initially bare rutile GeO2(110), after adsorbing 5.6 HCl per nm², reaction HCl(g) → HCl(surface, split or whole), 1.07 nm² cell by HSE06//r²SCAN+rVV10 (remark: not checked against measurements; sensitive to the slab's thickness) -> mean reaction energy (from zero up to this coverage) -0.91 eV, mean reaction energy (from 3.7 per nm² up to this coverage) -0.18 eV
aluminum nitride AlN (#186), ordered alloy with O on 1 of 8 N sites, wurtzite, neutral Al8N7O cell (Cm), shear on the (10-10) plane in the [-12-10] direction, other stresses relaxed by PBEsol (remark: not checked against measurements; may be of another magnetic state; the cell distorts with no load, and only one orientation of that was followed; earlier instabilities weren't tested) -> ideal shear strength (first peak of the true stress) 15.0 GPa, engineering shear strain at the peak stress 22.5 %, change in the ideal shear strength from the pure host's -11.0 %
monoclinic (P21/c) HfO2 with La on 12.5% of the cation sites and compensating vacancies on 3.12% of the O sites, with the dopants clustered on neighbouring sites, variable-cell relaxation to zero stress, Hf28La4O62 supercell by HSE06 on r²SCAN+rVV10 geometries (remark: not checked against measurements) -> calculated band gap (counting any defect levels) 5.4 eV
formation of Ga(GeH2F)F2 from GaF3 and GeH2 via gas-phase insertion by r²SCAN-D4//ωB97X-D3(BJ) -> reaction enthalpy at 298 K -206.4 kJ/mol
Ge (#227), N on Ge's site at the coherent twin boundary on (111), 0 charge state, dopant plus its carrier as at high doping levels, with respect to its bulk site by r²SCAN (VASP) (remark: not checked against measurements) -> site energy (1.2 Å from the fault's middle, in hexagonal stacking) -0.011 eV, site energy (2.1 Å from the fault's middle, in cubic stacking) -0.053 eV, site energy (4.5 Å from the fault's middle, in cubic stacking) 0.011 eV, site energy (5.3 Å from the fault's middle, in cubic stacking) -0.005 eV
non-crystalline In–Ga–Zn oxide with [In]:[Ga]:[Zn] = 2:1:1, O atom (neighbours Ga at 1.83 Å (which has 4 O), Zn at 1.93 Å (5 O), In at 2.25 Å (6 O)), defect-free quenched configuration #8, spectral broadening 1 eV, measured ZnO peak used as the energy calibration standard by LAK with a full core hole on r²SCAN geometries (remark: not checked against measurements; a learned potential made the glass) -> peak cross-section of the O K-edge absorption (1st of 2 peaks) 1.09 Mb, peak cross-section of the O K-edge absorption (2nd of 2 peaks) 0.46 Mb
amorphous In-Ga-Zn oxide (In:Ga:Zn = 1:3:6), O atom (bonded to 1 Ga and 3 Zn; 2.74 Å from the defect) at an O vacancy with one H 2.9 Å away (charge -1; as H on metal; the missing O was bonded to 1 Ga and 2 Zn; the metals nearest to the vacant site are Ga at 1.5 Å, Zn at 1.7 Å, Zn at 1.8 Å, Zn at 2.7 Å and Ga at 3.3 Å) by r2SCAN (remark: such values missed their lab check; a learned potential made the glass; metals trap two of the electrons, and in HSE06 such forms are almost never as stable as charge +1) -> quadrupole coupling C_Q of ¹⁷O 2.26 MHz, field-gradient asymmetry η 0.77
hexagonal La2O3, complex formed by aluminum on the lanthanum site and nitrogen on the oxygen site, charge +2, spin 1/2, on the O site with 4 La at a mean 2.39 Å, about C1 symmetry, nucleus: La with 7 O at 2.32 to 2.78 Å, 3.54 Å from the atom with the most spin by DD-PBE0 on HSE06 geometries (remark: the isotropic part lacks core polarization) -> isotropic ¹³⁹La hyperfine coupling a 9.94 MHz, axial ¹³⁹La hyperfine coupling b (A∥ = a + 2b) 3.74 MHz
near-surface Si out-diffusion in Rh(110), 1.6 Si·nm⁻², most stable 2.15–4.3 Å subsurface site → most stable surface site by r²SCAN+rVV10 on rescaled rev-vdW-DF2 geometries (remark: not checked against measurements; metastable, as a structure with a displaced host atom lies over 1 eV lower; a whole plane shifted sideways, so it may depend on the slab's size; the saddle leads to a state with a displaced host atom; not the effective barrier, as the route passes a lower minimum that would trap the atom) -> energy of the saddle point relative to the starting site (without zero-point energy) 0.28 eV
monoclinic Ga2O3, complex formed by iron on the gallium site and lithium on the gallium site, charge -2, spin 5/2, on the Ga site with 6 O at a mean 2.00 Å and the Ga site with 6 O at a mean 2.00 Å, about C1 symmetry, nucleus: Fe with 6 O at 1.86 to 2.24 Å, part of the defect and with the most spin by DD-PBE0 on HSE06 geometries (remark: transition-metal guests' couplings missed their lab check; the orbital term is left out, and may be large) -> isotropic ⁵⁷Fe hyperfine coupling a -21.0 MHz, axial ⁵⁷Fe hyperfine coupling b (A∥ = a + 2b) 0.11 MHz
5-layer GaS with AbbA BccB AbbA BccB AbbA stacking, bottom-up stacking notation, uppercase anions by rev-vdW-DF2 (remark: not checked against measurements; this method probably binds layers somewhat too strongly) -> interlayer binding energy (per interface) 15.91 meV/Å²
amorphous In-Ga-Zn oxide (In:Ga:Zn = 1:3:2), O atom (bonded to 2 Ga and 1 Zn; 3.59 Å from the defect) at an O vacancy (charge 0; the missing O was bonded to 1 Ga and 3 Zn; nearest metals Zn at 1.2 Å, Ga at 1.4 Å, Zn at 3.0 Å, Zn at 3.2 Å and Ga at 3.2 Å) by r2SCAN (remark: such values missed their lab check; a learned potential made the glass; includes a lasting rearrangement of the glass) -> quadrupole coupling C_Q of ¹⁷O 5.23 MHz, field-gradient asymmetry η 0.62
indium aluminum arsenide InAl3As4 (#215), zinc on the indium site, ordered compound, μi set to the pure elements by HSE06 (remark: not checked against measurements) -> formation energy with Fermi level in mid gap 0.10 eV, most stable charge with Fermi level in mid gap -1 e, formation energy with Fermi level at valence band top (charge -1) 1.18 eV
homogeneous gas reaction in which AlH(C2H5)2 and BH3 swap ligands to yield AlH2(C2H5) and BH2CH2CH3 by ωB97M-V//ωB97X-D3(BJ) (remark: not checked against measurements) -> reaction enthalpy at 298 K -21.5 kJ/mol, Gibbs energy of reaction at 100 °C and 1 bar -32.6 kJ/mol, Gibbs energy of reaction at 200 °C and 1 bar -36.2 kJ/mol, Gibbs energy of reaction at 300 °C and 1 bar -39.8 kJ/mol, Gibbs energy of reaction at 400 °C and 1 bar -43.5 kJ/mol
adsorbate-free InAs(110), reaction H2O → OH* + H* (dissociative adsorption), in-plane supercell area 1.57 nm² by transition-state theory on RPBE//r²SCAN+rVV10 (remark: r2SCAN+rVV10 missed its lab check on barriers) -> log10 of the rate constant of crossing the barrier in s⁻¹ (from the adsorbed state, 300 °C) 1.3, log10 of the rate constant of crossing the barrier in s⁻¹ (from the adsorbed state, 400 °C) 3.1
ZnInGaO4 (R3m), Si on O's site, ordered model, (1 Zn + 3 In)-coordinated O site, charge +4, Si relaxed off the site, like an interstitial beside a vacancy, no free-carrier scattering, 1e20 defects/cm³, averaged over directions by PBEsol (partly with r²SCAN force constants) + T-matrix and Boltzmann transport (remark: the same calculation in r2SCAN missed its lab check on dopants that give free carriers; the defect's scattering is probably a little low; the real, disordered material conducts heat much less well; rough, as an atom is too loosely held to be harmonic) -> lattice thermal conductivity at 200 K 14.9 W/(m K), lattice thermal conductivity at 400 K 8.57 W/(m K), lattice thermal conductivity at 600 K 6.30 W/(m K)